{"formula": "Cd5ZnSe6", "sg": "R3", "xc": "TPSS", "volume [Å³/atom]": 28.5}